{"compound": "CdZn3O4", "space_group": "P-4m2", "system": "+1% uniaxial strain along [001]", "method": "DFT-PBEsol", "energy relative to the unstrained cell [meV/atom]": 0.197, "uniaxial stress, positive in tension [GPa]": 0.506}
{"compound": "In4GaSb5", "space_group": "Imm2", "system": "+1.2% biaxial strain in the (001) plane", "method": "DFT-PBEsol", "energy relative to the unstrained cell [meV/atom]": 1.691, "mean in-plane stress, positive in tension [GPa]": 0.690}
{"compound": "CsKAgSb", "space_group": "P2_1/m, No. 11", "system": "(001) in-plane biaxial strain of -2.4%", "method": "DFT-PBEsol", "energy relative to the unstrained cell [meV/atom]": 2.496, "mean in-plane stress, positive in tension [GPa]": -0.456}
{"compound": "3C-SiC", "system": "(111) biaxial strain, ε∥ = +1%, ε⊥ = 0", "method": "EDIP (force field)", "energy relative to the unstrained cell [meV/atom]": 3.642, "mean in-plane stress, positive in tension [GPa]": 5.553}
{"compound": "Ta2MoN3", "space_group": "R32, No. 155", "system": "+2% [0001] uniaxial strain", "method": "PET-MAD-S 1.6 (machine-learned potential)", "energy relative to the unstrained cell [meV/atom]": 6.065, "uniaxial stress, positive in tension [GPa]": 9.063}
{"compound": "Ruddlesden–Popper Sr3Ti2O7", "system": "(001) in-plane biaxial strain of +0.8%", "method": "DFT-PBEsol", "energy relative to the unstrained cell [meV/atom]": 1.536, "mean in-plane stress, positive in tension [GPa]": 2.378}
{"compound": "ordered Cd0.5Zn0.5Se", "space_group": "P-4m2, No. 115", "system": "(001) in-plane biaxial strain of -1%", "method": "DFT-r2SCAN", "energy relative to the unstrained cell [meV/atom]": 1.025, "mean in-plane stress, positive in tension [GPa]": -0.598}
{"compound": "BeS", "space_group": "P-3m1, No. 164", "system": "(0001) in-plane biaxial strain of -3%", "method": "rVV10", "energy relative to the unstrained cell [meV/atom]": 20.97, "mean in-plane stress, positive in tension [GPa]": -7.143}
{"compound": "LiVTe2", "space_group": "P63/mmc", "system": "+1% biaxial strain in the (0001) plane", "method": "BEEF-vdW", "energy relative to the unstrained cell [meV/atom]": 1.390, "mean in-plane stress, positive in tension [GPa]": 1.043}
{"compound": "Cs4Ca2Te3S", "space_group": "Cm, No. 8", "system": "shear strain of +3% between the [001] and [010] directions", "method": "DFT-r2SCAN", "energy relative to the unstrained cell [meV/atom]": 0.297, "shear stress [GPa]": 0.091}
{"compound": "AlN", "space_group": "R3m, No. 160", "system": "-0.8% [0001] uniaxial strain", "method": "rSCAN", "energy relative to the unstrained cell [meV/atom]": 0.892, "uniaxial stress, positive in tension [GPa]": -3.369}
{"compound": "KLiCu2Br4", "space_group": "I222, No. 23", "system": "-1% [010] uniaxial strain", "method": "DFT-r2SCAN", "energy relative to the unstrained cell [meV/atom]": 0.130, "uniaxial stress, positive in tension [GPa]": -0.151}
{"compound": "Al2GaB2P5", "space_group": "Cm, No. 8", "system": "+4.5% uniaxial deformation along [010], cell otherwise fixed", "method": "DFT-PBEsol", "energy relative to the unstrained cell [meV/atom]": 18.36, "uniaxial stress, positive in tension [GPa]": 7.611}
{"compound": "α-PbO2", "space_group": "Pbcn", "system": "+0.5% uniaxial strain along [100]", "method": "vdW-DF3-opt2", "energy relative to the unstrained cell [meV/atom]": 0.086, "uniaxial stress, positive in tension [GPa]": 0.419}
{"compound": "LiSeSbS", "space_group": "Pm, No. 6", "system": "shear strain of +4.5% between the [001] and [010] directions", "method": "PET-OMat-S (machine-learned potential)", "energy relative to the unstrained cell [meV/atom]": 3.191, "shear stress [GPa]": 0.208}
{"compound": "Mg2Zn3Se4Te", "space_group": "R3m, No. 160", "system": "-3.6% uniaxial deformation along [1-100], cell otherwise fixed", "method": "SevenNet-l3i5 (machine-learned potential)", "energy relative to the unstrained cell [meV/atom]": 7.858, "uniaxial stress, positive in tension [GPa]": -2.669}
{"compound": "MgZn5O6", "space_group": "P-3m1, No. 164", "system": "-0.5% [0001] uniaxial strain", "method": "DFT-r2SCAN", "energy relative to the unstrained cell [meV/atom]": 0.198, "uniaxial stress, positive in tension [GPa]": -1.311}
{"compound": "MgCd2S2Se", "space_group": "I-4m2, No. 119", "system": "(001) in-plane biaxial strain of +2.4%", "method": "PET-MAD-S 1.6 (machine-learned potential)", "energy relative to the unstrained cell [meV/atom]": 3.914, "mean in-plane stress, positive in tension [GPa]": 0.995}
{"compound": "greenockite (CdS)", "system": "-2% [0001] uniaxial strain", "method": "DFT-PBEsol", "energy relative to the unstrained cell [meV/atom]": 1.971, "uniaxial stress, positive in tension [GPa]": -1.263}
{"compound": "AlB3N4", "space_group": "P-43m", "system": "+3% uniaxial strain along [111], other dimensions held", "method": "DFT-r2SCAN", "energy relative to the unstrained cell [meV/atom]": 12.79, "uniaxial stress, positive in tension [GPa]": 19.32}
{"compound": "antifluorite Li2Te", "space_group": "Fm-3m", "system": "-1% biaxial strain in the (001) plane", "method": "SevenNet-0 (machine-learned potential)", "energy relative to the unstrained cell [meV/atom]": 0.577, "mean in-plane stress, positive in tension [GPa]": -0.400}
{"compound": "MgBi4O8", "space_group": "P-1", "system": "-1% biaxial strain in the (001) plane", "method": "DFT-r2SCAN", "energy relative to the unstrained cell [meV/atom]": 1.668, "mean in-plane stress, positive in tension [GPa]": -1.772}
{"compound": "In3GaAs4", "space_group": "P-4m2", "system": "+1.5% biaxial strain in the (110) plane", "method": "DFT-r2SCAN", "energy relative to the unstrained cell [meV/atom]": 3.179, "mean in-plane stress, positive in tension [GPa]": 1.171}
{"compound": "ordered Sn0.5Ge0.5", "space_group": "R-3m, No. 166", "system": "(0001) in-plane biaxial strain of -2%", "method": "GFN1-xTB (tight binding)", "energy relative to the unstrained cell [meV/atom]": 5.132, "mean in-plane stress, positive in tension [GPa]": -1.597}